{"formula": "Al1 Sr3", "sg": "P4/mmm, no. 123", "xc": "PET-OMAD-S (machine-learned potential)", "C44 [GPa]": 14.08, "Poisson's ratio (Voigt–Reuss–Hill average)": 0.210, "longitudinal sound speed in the polycrystalline material [km s⁻¹]": 3.290, "transverse sound velocity vt of the polycrystalline aggregate [km s⁻¹]": 1.993, "ΘD (elastic) [K]": 191.2}